{"compound": "GaNaGeSeS3", "space_group": "P1, triclinic", "method": "r2SCAN", "mean nearest-neighbour (NN) distance of selenium for a coordination number of 2 [angstrom]": 2.389}
{"compound": "AlPSe3", "space_group": "C2/m", "method": "r2SCAN+D3(BJ)", "mean nearest-neighbour (NN) distance of selenium for a coordination number of 2 [angstrom]": 2.401}
{"compound": "Al2Sn2Se3S", "space_group": "Fmm2", "method": "r2SCAN", "mean nearest-neighbour (NN) distance of selenium for a coordination number of 2 [angstrom]": 2.414}
{"compound": "PdSnSe3", "space_group": "C2/m", "method": "r2SCAN+rVV10", "mean nearest-neighbour (NN) distance of selenium for a coordination number of 2 [angstrom]": 2.491}
{"compound": "Si2SSe3", "space_group": "Cm", "method": "r2SCAN+D3(BJ)", "mean nearest-neighbour (NN) distance of selenium for a coordination number of 2 [angstrom]": 2.277}
{"compound": "β-digallium triselenide", "space_group": "Cc, monoclinic", "method": "HSE06", "mean nearest-neighbour (NN) distance of selenium for a coordination number of 2 [angstrom]": 2.421}
{"compound": "Sr2As2O2Se3", "space_group": "C2/m, monoclinic", "method": "r2SCAN", "mean nearest-neighbour (NN) distance of selenium for a coordination number of 2 [angstrom]": 2.742}
{"compound": "Te4O4SeS3", "space_group": "Cm, monoclinic", "method": "r2SCAN+D3(BJ)", "mean nearest-neighbour (NN) distance of selenium for a coordination number of 2 [angstrom]": 2.636, "mean nearest-neighbour (NN) distance of sulfur for a coordination number of 2 [angstrom]": 2.504}
{"compound": "AlInSrTeSe3", "space_group": "Aem2, orthorhombic", "method": "r2SCAN", "mean nearest-neighbour (NN) distance of selenium for a coordination number of 2 [angstrom]": 2.516}
{"compound": "ordered CuBS0.5Se1.5", "space_group": "C2, monoclinic", "method": "r2SCAN", "mean nearest-neighbour (NN) distance of selenium for a coordination number of 2 [angstrom]": 2.090}
{"compound": "ordered BaGa2Se1.5S0.5Te2", "space_group": "Pm, monoclinic", "method": "r2SCAN", "mean nearest-neighbour (NN) distance of selenium for a coordination number of 2 [angstrom]": 2.435}
{"compound": "GaAlSe3", "space_group": "Cc", "method": "HSE06", "mean nearest-neighbour (NN) distance of selenium for a coordination number of 2 [angstrom]": 2.404}